1. diamond cubic Si (Fd-3m), Au on Si's site next to interstitial H, charge +1, C1 symmetry, atom: the defect's H, with 1 Si and 1 Au as neighbours: DFT-r2SCAN valence angle ∠(Si–H–Au) 98 deg